We ran HSE06-D3(BJ)//r2SCAN+rVV10 on the ligand transfer F* + AlCl(CH3)2 → Cl* + AlF(CH3)2, which hands Cl to a top Hf atom (originally bonded to 5 F and 3 O; already with 2 Cl in place of as many F; already 2.8 Å from its original site) on HfO2(-111) (monoclinic, fluorinated surface, 18.3 F/nm²) (in-plane supercell area: 1.31 nm2) (remark: not checked against measurements; the starting surface has a lower form; the surface is metastable, as it has a lower form) and found that its adsorption energy before reaction (negative if bound) is -1.39 eV, its reaction energy (from the separated reactants to the separated products) is -0.11 eV, its reaction energy (from the separated reactants to the adsorbed products, before desorption) is -1.71 eV and its desorption energy of the gaseous product is 1.60 eV.

We ran LAK on r2SCAN geometries on an O atom (bonded to 2 Ga and 2 Zn at 1.84 to 2.29 Å) in amorphous InGaZnO4 (defect-free, quenched sample 6) (remark: such values missed their lab check; a learned potential made the glass) and found that its quadrupole coupling C_Q of ¹⁷O is -2.65 MHz.